Simulation summary

Compound; Symmetry; Case; Theory; Remark; Result
Al₂O₃ on (110)-oriented In₀.₅Ga₀.₅As; -; "O atom (bonded to 2 Al at 1.66 to 1.68 Å with an angle of 137°; 3.0 Å into the amorphous Al2O3 from the interface) in a stack"; r²SCAN ΔSCF on HSE06 geometries; "atoms' shifts narrowly missed their lab check; one small model of the interface; the alloy is an ordered stand-in"; O 1s binding energy shift relative to the average inside the amorphous Al₂O₃ -1.92 eV
p(2×1)-O/Mo(110) (0.5 ML, threefold hollow); -; "O atom (in C4H10AlO; bonded to C and Al, and to Mo of the surface) of reacted AlMe2(OiPr) (split into C4H10AlO (on Mo and O) and CH3 (on Mo)), surface coverage 0.89 nm⁻²"; PBEsol ΔSCF on r²SCAN+rVV10 geometries; "not checked against measurements; other products may be lower"; core-level O 1s binding-energy shift (relative to O bonded to C and Al in gaseous AlMe2(OiPr), after adding the adsorbate-free surface's work function) 0.04 eV
amorphous HfO2 on amorphous InGaZn4O7; -; "O atom (bonded to 3 Zn at 1.90 to 2.03 Å and 1 Hf at 2.42 Å; 2.6 Å from the defect's centre; 1.2 Å into the amorphous InGaZn4O7 from the interface) at an O vacancy with added NH (charge 0; 1.2 Å into the amorphous InGaZn4O7 from the interface) in a stack"; r²SCAN ΔSCF on HSE06 geometries; "atoms' shifts narrowly missed their lab check; one small model of the interface"; O 1s core-level shift (CLS) referenced to the same atom in the defect-free cell -0.05 eV
InGaZnO₄ quenched into the amorphous state at 3 K ps⁻¹; -; "O atom (neighbours Ga at 1.90 Å (which has 4 O), Ga at 2.06 Å (5 O), In at 2.17 Å (5 O), In at 2.27 Å (5 O); 3.26 Å from the defect) at an O vacancy (charge +2; the missing O was bonded to 1 In, 1 Ga and 2 Zn; nearest metals Zn at 2.1 Å, Zn at 2.2 Å, Ga at 2.2 Å, In at 2.3 Å and Ga at 2.9 Å)"; HSE06 ΔSCF on r²SCAN geometries; "not checked against measurements; a learned potential made the glass; without the cell's charged background, about 0.2 eV higher per unit of positive charge"; O 1s core-level binding energy shift relative to the O average in the defect-free film 0.54 eV
a-InGaZnO (In:Ga:Zn = 1:3:2); -; O atom (of those within 4 Å) whose 1s level changes most at an O vacancy holding one H (charge +1); HSE06 ΔSCF on r²SCAN geometries; "not checked against measurements; a learned potential made the glass; without the cell's charged background, about 0.2 eV higher per unit of positive charge"; "average O 1s binding energy shift of 17 sites with respect to the O average in the defect-free film 0.42 eV; O 1s core-level binding energy shift relative to the O average in the defect-free film (minimum over 17 sites) -0.58 eV; O 1s BE shift vs. the defect-free film's O mean (highest of 17 sites) 1.19 eV; relative O 1s binding energy (O mean in the defect-free film set to zero), mean across the 5 sites with 2 Ga + 1 Zn coordination 0.14 eV; O 1s core-level shift (CLS) averaged over the 3 sites with 3 Ga as bonded neighbours and referenced to the mean O binding energy in the defect-free film 0.69 eV"
clean (100) surface of silicon with p(2×2) ordering of buckled dimers; -; "O atom (in C6H15O3Si; bonded to C and Si; one of 2 alike) of reacted Si(OEt)4 (split into C6H15O3Si (on Si) and C2H5O (on Si)), surface coverage 0.85 nm⁻²"; HSE06 ΔSCF on r²SCAN+rVV10 geometries; "not checked against measurements; other products may be lower"; ΔEB(O 1s) relative to O bound to C and Si in gaseous Si(OC₂H₅)₄ 0.25 eV
adsorbate-free Ir (111) facet; -; O atom (bonded to C) of intact adsorbed CoCp(CO)2, surface coverage 0.98 nm⁻²; PBEsol ΔSCF on r²SCAN+rVV10 geometries; "not checked against measurements; partly dissociated, with a bond stretched by over 18%; at best metastable, as a reacted form is lower"; core-level O 1s binding-energy shift (relative to O bonded to C in gaseous CoCp(CO)2, after adding the adsorbate-free surface's work function) -2.16 eV
tetragonal GeO₂; -; (V_Ge + F_O) complex, charge -3, atom: O with 2 Ge at 1.75 to 1.76 Å, 2.0 Å from the defect; PBEsol ΔSCF on r²SCAN geometries; such values missed their lab check; O 1s XPS chemical shift relative to the defect-free host -2.52 eV
m-HfO₂; -; point defect B_Hf, charge -1, atom: O with 3 Hf at 2.06 to 2.11 Å, 2.3 Å from the defect; r²SCAN ΔSCF; such values missed their lab check; "O 1s XPS chemical shift vs. the equivalent site in the defect-free crystal -1.02 eV; O 1s core-level binding energy shift relative to the average over O sites in the perfect crystal -0.78 eV; initial-state contribution to the O 1s core-level shift relative to the same site in the perfect crystal -0.99 eV; core-hole screening component of the oxygen 1s XPS chemical shift vs. the same crystallographic site in the defect-free crystal -0.03 eV"
hydroxyl-covered monoclinic ZrO₂(1̄11) with a bridging OH density of 4.5 × 10¹⁴ cm⁻²; -; "O atom (in C2H3O2; bonded to C; accepting 2 H bonds from O) of reacted acetic acid (split into C2H3O2 (on Zr) and H (on O)), surface coverage 0.75 nm⁻²"; r²SCAN ΔSCF on r²SCAN+rVV10 geometries; "not checked against measurements; other products may be lower"; "O 1s XPS chemical shift referenced to the O atom bonded to C in the free AcOH molecule -1.72 eV; O 1s BE shift, initial-state part (reference: O bonded to C in gas-phase AcOH) 0.09 eV; O 1s final-state shift (screening part only) vs. C-bonded O in AcOH(g) -1.81 eV"
(110) silicon with HfO₂ over an interlayer of SiO₂; -; "O atom (bonded to 1 Si at 1.63 Å and 2 Hf at 2.20 to 2.26 Å; 2.9 Å from the defect's centre; 0.4 Å into the amorphous SiO2 from the SiO2/HfO2 interface nearest the channel's lower face) at interstitial O (charge -2; 0.8 Å into the amorphous HfO2 from the SiO2/HfO2 interface nearest the channel's lower face) in a stack"; HSE06 ΔSCF; "atoms' shifts narrowly missed their lab check; one small model of the interface; includes a wider rearrangement of the stack"; ΔBE of O 1s (reference: mean line inside the a-SiO₂ on top of the channel, defect absent) -1.27 eV
amorphous HfO₂ on an amorphous InGaZnO₄ substrate; -; "O atom (bonded to 1 Zn at 1.92 Å and 2 In at 2.06 to 2.10 Å; 3.2 Å from the defect's centre; 4.6 Å into the amorphous InGaZnO4 from the interface) at an O vacancy (charge 0; 5.2 Å into the amorphous InGaZnO4 from the interface) in a stack"; HSE06 ΔSCF; "atoms' shifts narrowly missed their lab check; one small model of the interface"; O 1s core-level shift (CLS) referenced to the same atom in the defect-free cell -0.32 eV
a-InGaZnO (In:Ga:Zn = 5:1:3); -; "O atom (neighbours Zn at 2.01 Å (which has 4 O), In at 2.13 Å (5 O), In at 2.15 Å (5 O), Zn at 2.16 Å (4 O); 2.31 Å from the defect) at an O vacancy (charge +2; the missing O was bonded to 2 In, 1 Ga and 1 Zn; nearest metals In at 2.3 Å, In at 2.3 Å, Zn at 2.5 Å, Ga at 2.9 Å and In at 3.3 Å)"; LAK ΔSCF on r²SCAN geometries; "not checked against measurements; a learned potential made the glass; the structure isn't a minimum in HSE06; includes a lasting rearrangement of the glass; without the cell's charged background, about 0.2 eV higher per unit of positive charge"; O 1s core-level binding energy shift relative to the O average in the defect-free film 0.08 eV
sapphire (Al₂O₃); -; point defect Ca_Al, charge -1, atom: O with 3 Al at 1.79 to 1.91 Å and 1 Ca at 2.08 Å, 2.1 Å from the defect; PBEsol ΔSCF on r²SCAN geometries; such values missed their lab check; O 1s XPS chemical shift relative to the defect-free host -1.03 eV
amorphous Ga-Zn mixed oxide with a molar Ga-to-Zn ratio of 5:1; -; O atom (neighbours Ga at 1.84 Å (which has 5 O), Ga at 1.85 Å (4 O), Ga at 1.94 Å (5 O), Ga at 2.30 Å (5 O)), no defects, quench #2; LAK ΔSCF on r²SCAN geometries; "not checked against measurements; a learned potential made the glass"; O 1s core-level binding energy shift relative to the O average in the defect-free film -0.09 eV
MgO; No. 225; point defect N_O, charge -1, atom: O with 6 Mg at 2.06 to 2.14 Å, 3.0 Å from the defect; HSE06 ΔSCF on r²SCAN geometries; such values missed their lab check; O 1s XPS chemical shift relative to the defect-free host -0.54 eV